crystal & symmetry & case & theory & E_vac − E_CBM [eV] \\
\hline
ordered Al0.2Sc0.8N & I4/m & (100) slab, 13.9 Å thin film & vdW-DF-C09 & 3.1 \\